formula & system & theory & remark & reactive adsorption energy from the gas (negative if exothermic) [eV] \\
\hline
atomic N adsorbed on Si(111), with one H on each top Si atom & coverage 0.87 per nm², reacted: NH (with H from the surface, on Si) & ωB97M-V//r2SCAN+rVV10 & not checked against measurements; other products may be lower & -4.06 \\
AlMe2Cl adsorbed on α-quartz SiO2(0001) with 9.7 F per nm² & coverage 0.70 per nm², reacted: split into AlCH3FCl (with F from the surface, on F) and CH3 (on Si), 1 Al-C bond opened & HSE06-D3//r2SCAN+rVV10 & not checked against measurements; counts from the monomer, though the vapour can be largely dimers; other products may be lower & -1.31 \\